First-principles data

formula	case	method	remark	shortest unit-cell edge [Å]	second-largest lattice parameter [Å]	length of the longest cell axis [Å]	V_cell/Z [Å³]	maximum deviation of the atoms from their ideal crystallographic positions [Å]
α-PbO2-type TiO2 with 1 Zn for Ti and 2 F for O in 8 formula units	lowest arrangement found, stress-free, space group P1	r²SCAN+rVV10	not checked against measurements; the α-PbO2-type cell's phonons weren't tested	4.557	4.939	5.520	31.06	0.21
(Al, Sb) co-doped TiO2 in the α-PbO2 structure (4 Al and 4 Sb on Ti sites per 8 f.u.)	lowest-energy arrangement identified, zero stress, space group P2/c	r²SCAN+rVV10	not checked against measurements; the α-PbO2-type cell's phonons weren't tested	4.453	4.921	5.443	29.82	0.13
α-PbO2-type TiO2 with 1 Be for Ti and 2 F for O in 16 formula units	lowest arrangement found, stress-free, space group P1	r²SCAN+rVV10	not checked against measurements; the α-PbO2-type cell is partly reconstructed; the α-PbO2-type cell's phonons weren't tested	4.534	4.886	5.505	30.49	1.24
anatase TiO2:Al,F (1 Al replacing Ti, 1 F replacing O, 8-formula-unit cell)	minimum-energy configuration among those examined, no residual stress, sp. gr. Cm	r²SCAN+rVV10	not checked against measurements	3.757	3.765	9.490	33.55	0.16
In-doped anatase TiO2 with 2 In on the Ti sublattice and 2 Li at interstitial sites per 8 f.u.	most stable configuration found, fully relaxed cell, P1 symmetry	r²SCAN+rVV10	not checked against measurements	3.896	3.944	9.666	37.13	0.45
ilmenite-type LaYbO3	stress-free, space group R-3	r²SCAN+rVV10	not checked against measurements; the ilmenite-type cell's phonons weren't tested	5.875	5.875	15.349	76.47	0.13
(Y, Ta) co-doped TiO2 in the α-PbO2 structure (1 Y and 1 Ta on Ti sites per 8 f.u.)	most stable configuration found, fully relaxed cell, C2 symmetry	r²SCAN+rVV10	not checked against measurements; the α-PbO2-type cell is partly reconstructed; the α-PbO2-type cell's phonons weren't tested	4.645	4.975	5.421	31.26	0.69
Ba-doped anatase TiO2 with 1 Ba on the Ti sublattice and 2 H at interstitial sites per 8 f.u.	minimum-energy configuration among those examined, no residual stress, sp. gr. Cm	r²SCAN+rVV10	not checked against measurements	3.797	3.804	10.659	38.36	1.11
IL-type (ilmenite) SrTiO3	relaxed to zero stress, R-3 symmetry	r²SCAN+rVV10	not checked against measurements; the ilmenite-type cell's phonons weren't tested	5.365	5.365	15.758	65.46	0.20
α-PbO2-like TiO2 with 2 Ti → Y and 1 O vacancy per 8-formula-unit cell	most stable configuration found, fully relaxed cell, P1 symmetry	r²SCAN+rVV10	not checked against measurements; the α-PbO2-type cell is probably only metastable; the α-PbO2-type cell is partly reconstructed; the α-PbO2-type cell's phonons weren't tested	4.704	5.105	5.423	32.45	0.95
anatase TiO2:La,F (2 La replacing Ti, 2 F replacing O, 8-formula-unit cell)	lowest-energy arrangement identified, zero stress, space group P-1	r²SCAN+rVV10	not checked against measurements; the anatase cell is partly reconstructed	3.741	3.779	11.052	38.65	1.14
wurtzite MgO with 1 Be for Mg in 16 formula units	stress-free, space group Pm	r²SCAN+rVV10	not checked against measurements; the wurtzite cell's phonons weren't tested	3.424	3.432	4.187	21.29	0.50
IL-type (ilmenite) KNbO3	relaxed to zero stress, R-3 symmetry	r²SCAN+rVV10	not checked against measurements; the ilmenite-type cell's phonons weren't tested	5.444	5.444	17.493	74.83	0.27
α-PbO2-like TiO2 with 2 Ti → Al and 1 O vacancy per 12-formula-unit cell	SG P1, 1 SQS cell, unstressed	r²SCAN+rVV10	not checked against measurements; the α-PbO2-type cell's phonons weren't tested	4.509	4.888	5.462	30.09	0.42
(Sc, Ta) co-doped anatase TiO2 (1 Sc_Ti + 1 Ta_Ti in 16 f.u.)	lowest-energy configuration found, zero stress, space group Pmm2	r²SCAN+rVV10	not checked against measurements	3.791	3.797	9.615	34.60	0.15
8-formula-unit cell of brookite TiO2 with 1 Ge substituted for Ti	zero-stress equilibrium geometry, P1 symmetry	r²SCAN+rVV10	not checked against measurements; the brookite cell's phonons weren't tested	5.120	5.412	9.122	31.59	0.09